DFT results

cubic trisilicon tetranitride by WC (remark: doubtful: it includes the strain energy of another functional's geometry) => energy relative to the P63/m phase 91.30 meV atom⁻¹